DFT results

formula & space group & system & theory & remark & result \\
\hline
Ba10InAl10Bi & Pmm2 & +2.4% biaxial (001) strain at constant perpendicular cell length & DFT (r2SCAN) & - & D(E) averaged from about 0.4 eV below to about 0.4 eV above E_F 0.457 states/eV per atom; strain energy per atom 8.653 meV atom⁻¹; half-trace of the in-plane stress tensor (compression negative) 1.630 GPa \\
Mo3ReS5Se3 & P3m1 & -1.6% biaxial strain parallel to (0001) & PBE+D3(BJ) & - & D(E) averaged from about 0.4 eV below to about 0.4 eV above E_F 0.255 states/eV per atom; spin polarisation in the vicinity of the Fermi level 13.47 %; maximum local spin moment 0.251 Bohr magnetons; strain energy per atom 6.246 meV atom⁻¹; half-trace of the in-plane stress tensor (compression negative) -3.287 GPa \\
MoIrSiGe & Pmm2 & 6 GPa & DFT (PBE) & - & D(E) averaged from about 0.4 eV below to about 0.4 eV above E_F 0.542 states/eV per atom \\
Zr2Pt3Se10 & P-3m1 & - & GFN1-xTB (tight binding) & doubtful: it relaxed to a cell whose proportions differ from the given one's by over 8% & D(E) averaged from about 0.4 eV below to about 0.4 eV above E_F 0.534 states/eV per atom \\
CoPt4Pd3Si8 & Pm & +3.6% axial strain along [100] at fixed cross-section & DFT (PBEsol) & - & D(E) averaged from about 0.4 eV below to about 0.4 eV above E_F 0.263 states/eV per atom; strain energy per atom 15.30 meV atom⁻¹; axial stress under uniaxial loading (tensile positive) 9.171 GPa \\
Sc5YN6 & C2/m & +2% uniaxial strain along [100] & DFT (PBEsol) & - & D(E) averaged from about 0.4 eV below to about 0.4 eV above E_F 0.042 states/eV per atom; strain energy per atom 4.903 meV atom⁻¹; axial stress under uniaxial loading (tensile positive) 6.510 GPa \\
HfMoSi & Pnma & under +2.25% shear between [100] and [010] & DFT (PBEsol) & - & D(E) averaged from about 0.4 eV below to about 0.4 eV above E_F 0.438 states/eV per atom; strain energy per atom 3.690 meV atom⁻¹; shear stress σ_s 3.258 GPa \\
MgMn2Se4 & Fd-3m & nonmagnetic calculation & DFT-LDA & doubtful & D(E) averaged from about 0.4 eV below to about 0.4 eV above E_F 1.587 states/eV per atom; energy difference ΔE with respect to the ferromagnetically initialised state 482.3 meV per Mn atom \\
Sn2CuO3 & Cmm2 & - & DFT-LDA & - & D(E) averaged from about 0.4 eV below to about 0.4 eV above E_F 0.248 states/eV per atom \\
Co6TiSiGe5 & P6mm & -0.75% uniaxial deformation along [0001] & DFT-LDA & - & D(E) averaged from about 0.4 eV below to about 0.4 eV above E_F 0.771 states/eV per atom; maximum local spin moment 0.000 Bohr magnetons \\
AuIn & P3m1 & -1% biaxial strain parallel to (0001) & DFT (PBE) & - & D(E) averaged from about 0.4 eV below to about 0.4 eV above E_F 0.340 states/eV per atom; strain energy per atom 0.454 meV atom⁻¹; half-trace of the in-plane stress tensor (compression negative) -0.391 GPa \\
Nb3Ti2Si3 & P63/mcm & - & r2SCAN+rVV10 & - & D(E) averaged from about 0.4 eV below to about 0.4 eV above E_F 0.838 states/eV per atom \\
TiMo2PtS8 & P3m1 & +2% biaxial strain parallel to (0001) & DFT (r2SCAN) & - & D(E) averaged from about 0.4 eV below to about 0.4 eV above E_F 0.288 states/eV per atom \\
vanadium(III) fluoride & R-3c & - & DFT (PBE) & doubtful & D(E) averaged from about 0.4 eV below to about 0.4 eV above E_F 0.646 states/eV per atom; spin polarisation in the vicinity of the Fermi level 100 % \\
HfTaN & Pmn21 & ordering with Pmn21 symmetry, 42% of pairs unlike & optB88-vdW & - & D(E) averaged from about 0.4 eV below to about 0.4 eV above E_F 0.389 states/eV per atom \\
ordered PtS0.2Se1.2Te0.6 & P3m1 & -0.5% biaxial strain parallel to (0001) & r2SCAN+D3(BJ) & - & D(E) averaged from about 0.4 eV below to about 0.4 eV above E_F 0.314 states/eV per atom; strain energy per atom 0.403 meV atom⁻¹; half-trace of the in-plane stress tensor (compression negative) -0.719 GPa \\